Computed values

Q: What does HSE06 on r2SCAN geometries give for a Ga atom (bonded to 4 O; 3.82 Å from the defect) at interstitial H (charge -1; as H on metal; nearest metals In at 1.7 Å, In at 3.0 Å, Ga at 3.2 Å, In at 3.3 Å and Zn at 3.6 Å) in low-density amorphous InGaZnO4 (4.75 g/cm³) (remark: such values missed their lab check; a learned potential made the glass; usually not the lowest form at this charge)?
A: The ⁷¹Ga quadrupole coupling constant (C_Q) is 15.4 MHz.